r2SCAN+D3(BJ) run on Pt2SnS2Se4 (C2), nanosheet, number of layers: 1 finished: calculated energy gap = 1.93 eV
DFT-HSE06 run on FeVBr6 (R3) (remark: not the ground state) finished: largest local spin magnetic moment μ_spin = 4.019 Bohr magnetons